Compound, Symmetry, Case, Method, Remark, Result
β-lithium aluminide, "Fd-3m, No. 227", negative charge carriers (e⁻), HSE06 with spin–orbit coupling, -, peak τ-scaled power factor σS²/τ at 300 K 12 ×10¹⁰ W/(m K² s); peak τ-scaled power factor σS²/τ at 600 K 38 ×10¹⁰ W/(m K² s); peak τ-scaled power factor σS²/τ at 900 K 66 ×10¹⁰ W/(m K² s)
Pb3O4, Pbam, holes, HSE06 with spin–orbit coupling, -, peak τ-scaled power factor σS²/τ at 300 K 3.0 ×10¹⁰ W/(m K² s); peak τ-scaled power factor σS²/τ at 600 K 9.7 ×10¹⁰ W/(m K² s); peak τ-scaled power factor σS²/τ at 900 K 19 ×10¹⁰ W/(m K² s)
dysprosium sesquioxide, "Ia-3, No. 206", hole carriers, r²SCAN with spin–orbit coupling, "The holes are so heavy that they may hop rather than move in bands, which the calculation assumes", peak τ-scaled power factor σS²/τ at 300 K 13 ×10¹⁰ W/(m K² s); peak τ-scaled power factor σS²/τ at 600 K 15 ×10¹⁰ W/(m K² s); peak τ-scaled power factor σS²/τ at 900 K 16 ×10¹⁰ W/(m K² s)
BaTeSe, "Imm2, No. 44", negative charge carriers (e⁻), HSE06 with spin–orbit coupling, -, peak τ-scaled power factor σS²/τ at 300 K 5.0 ×10¹⁰ W/(m K² s); peak τ-scaled power factor σS²/τ at 600 K 1.3 ×10¹⁰ W/(m K² s); peak τ-scaled power factor σS²/τ at 900 K 4.1 ×10¹⁰ W/(m K² s)
ordered Cd0.5Zn0.5S, "Pna21, No. 33", hole carriers, HSE06 with spin–orbit coupling, -, "(PF/τ)_max (300 K, abs(S) ≥ 100 μV/K) 10 ×10¹⁰ W/(m K² s)"
Sn2Zn2As3N, "C2, No. 5", negative charge carriers (e⁻), HSE06 with spin–orbit coupling, -, peak τ-scaled power factor σS²/τ at 300 K 0.88 ×10¹⁰ W/(m K² s); peak τ-scaled power factor σS²/τ at 600 K 3.4 ×10¹⁰ W/(m K² s); peak τ-scaled power factor σS²/τ at 900 K 9.2 ×10¹⁰ W/(m K² s)
α-aluminium trifluoride, "R-3c, No. 167", negative charge carriers (e⁻), HSE06 with spin–orbit coupling, -, peak τ-scaled power factor σS²/τ at 300 K 3.1 ×10¹⁰ W/(m K² s); peak τ-scaled power factor σS²/τ at 600 K 8.7 ×10¹⁰ W/(m K² s); peak τ-scaled power factor σS²/τ at 900 K 16 ×10¹⁰ W/(m K² s)
Ga2Mg2Se2S3, "P-3m1, No. 164", hole carriers, HSE06 with spin–orbit coupling, -, peak τ-scaled power factor σS²/τ at 300 K 9.6 ×10¹⁰ W/(m K² s); peak τ-scaled power factor σS²/τ at 600 K 19 ×10¹⁰ W/(m K² s); peak τ-scaled power factor σS²/τ at 900 K 30 ×10¹⁰ W/(m K² s)
CdAg2SiSe3S, "Cm, No. 8", hole carriers, HSE06 with spin–orbit coupling, -, peak τ-scaled power factor σS²/τ at 300 K 9.7 ×10¹⁰ W/(m K² s); peak τ-scaled power factor σS²/τ at 600 K 28 ×10¹⁰ W/(m K² s); peak τ-scaled power factor σS²/τ at 900 K 43 ×10¹⁰ W/(m K² s)
Li3TeO4H, "P21/m, No. 11", negative charge carriers (e⁻), r²SCAN with spin–orbit coupling, -, peak τ-scaled power factor σS²/τ at 300 K 12 ×10¹⁰ W/(m K² s); peak τ-scaled power factor σS²/τ at 600 K 24 ×10¹⁰ W/(m K² s); peak τ-scaled power factor σS²/τ at 900 K 34 ×10¹⁰ W/(m K² s)
Bi2SeS2, "R-3m, No. 166", negative charge carriers (e⁻), r²SCAN with spin–orbit coupling, "The undoped crystal's own electrons and holes change the coefficient by 10 μV/K or more up to 10¹⁸ per cm³ at 600 K and up to 10¹⁹ at 900 K, and the second set's often at heavier doping and lower temperature too. Those values hang on the gap, and on giving electrons and holes the same relaxation time. r2SCAN usually makes a gap too narrow. HSE06 gives these bands a gap of 0.62 eV", peak τ-scaled power factor σS²/τ at 300 K 2.9 ×10¹⁰ W/(m K² s); peak τ-scaled power factor σS²/τ at 600 K 7.9 ×10¹⁰ W/(m K² s); peak τ-scaled power factor σS²/τ at 900 K 12 ×10¹⁰ W/(m K² s)
Li2ZnSnS4, Pc, electrons, r²SCAN with spin–orbit coupling, -, peak τ-scaled power factor σS²/τ at 300 K 8.5 ×10¹⁰ W/(m K² s); peak τ-scaled power factor σS²/τ at 600 K 20 ×10¹⁰ W/(m K² s); peak τ-scaled power factor σS²/τ at 900 K 27 ×10¹⁰ W/(m K² s)
Dy2NiAs2, P63/mmc, holes, HSE, -, peak τ-scaled power factor σS²/τ at 300 K 0.0031 ×10¹⁰ W/(m K² s); peak τ-scaled power factor σS²/τ at 600 K 0.022 ×10¹⁰ W/(m K² s); peak τ-scaled power factor σS²/τ at 900 K 0.0037 ×10¹⁰ W/(m K² s)
Aurivillius-phase Ti3Bi2La2O12, -, negative charge carriers (e⁻), r²SCAN with spin–orbit coupling, -, "(PF/τ)_max (300 K, abs(S) ≥ 100 μV/K) 3.9 ×10¹⁰ W/(m K² s); (PF/τ)_max (600 K, abs(S) ≥ 100 μV/K) 18 ×10¹⁰ W/(m K² s)"
AuBaSb, "P63/mmc, No. 194", hole carriers, r²SCAN with spin–orbit coupling, "The undoped crystal's own electrons and holes change the coefficient by 10 μV/K or more up to 10²⁰ per cm³ at 300 K, up to 10²⁰ at 600 K and up to 10²⁰ at 900 K, and the second set's often at heavier doping and lower temperature too. Those values, of which some even have their sign reversed, hang on the overlap, and on giving electrons and holes the same relaxation time. r2SCAN can close a real gap", peak τ-scaled power factor σS²/τ at 300 K 2.9 ×10¹⁰ W/(m K² s); peak τ-scaled power factor σS²/τ at 600 K 9.1 ×10¹⁰ W/(m K² s); peak τ-scaled power factor σS²/τ at 900 K 20 ×10¹⁰ W/(m K² s)
La3SbO7, "Cmcm, No. 63", negative charge carriers (e⁻), HSE06 with spin–orbit coupling, -, peak τ-scaled power factor σS²/τ at 300 K 3.1 ×10¹⁰ W/(m K² s); peak τ-scaled power factor σS²/τ at 600 K 8.5 ×10¹⁰ W/(m K² s); peak τ-scaled power factor σS²/τ at 900 K 15 ×10¹⁰ W/(m K² s)